DFT results

Zn3Cd2S3Se2 (R3m, rhombohedral) by PBE+D3 -> hole eff. mass (directional harmonic avg.) 0.355 mₑ
zinc-blende AlP (F-43m), +3.6% uniaxial strain along [110], other dimensions held by LDA -> hole eff. mass (directional harmonic avg.) 0.336 mₑ, strain-induced change in total energy 12.41 meV/atom, tension-positive uniaxial stress 5.433 GPa
Ge5SiN8 (R-3m, rhombohedral), (0001) in-plane biaxial strain of +3% by PBE -> hole eff. mass (directional harmonic avg.) 0.784 mₑ, average in-plane normal stress (+ tensile, − compressive) 14.81 GPa
Ga4AlN5 (C2/m) by PBE (remark: doubtful) -> hole eff. mass (directional harmonic avg.) 0.690 mₑ
Zn2HgCdS4 (Cm, monoclinic), (100) in-plane biaxial strain of -3% by PBE -> hole eff. mass (directional harmonic avg.) 0.301 mₑ
NiAs-type BaO, -2.4% uniaxial deformation along [1-100] by PBEsol (remark: doubtful) -> hole eff. mass (directional harmonic avg.) 0.910 mₑ
WSeTe, two-dimensional crystal, biaxial in-plane strain ε = +2% by PBEsol -> hole eff. mass (directional harmonic avg.) 0.483 mₑ, strain-induced change in total energy 9.757 meV/atom, average in-plane stress σ_2D (+ tensile, − compressive) 2.369 N/m
AlGaP2 (P-4m2, tetragonal), (001) in-plane biaxial strain of +0.5% by PBE -> hole eff. mass (directional harmonic avg.) 0.277 mₑ, strain-induced change in total energy 0.369 meV/atom, average in-plane normal stress (+ tensile, − compressive) 0.639 GPa
antifluorite Li2Te, 1.5 GPa by r2SCAN -> hole eff. mass (directional harmonic avg.) 0.480 mₑ
SrPbZr2O6 (Pmm2), +1.6% biaxial strain in the (010) plane by LDA (remark: doubtful) -> hole eff. mass (directional harmonic avg.) 1.855 mₑ
Pb2GeS2Se (P3m1, trigonal) by PBEsol -> hole eff. mass (directional harmonic avg.) 0.179 mₑ
GaB4N5 (R3m, rhombohedral), (10-10) in-plane biaxial strain of +1% by r2SCAN -> hole eff. mass (directional harmonic avg.) 0.888 mₑ, strain-induced change in total energy 3.261 meV/atom, average in-plane normal stress (+ tensile, − compressive) 7.964 GPa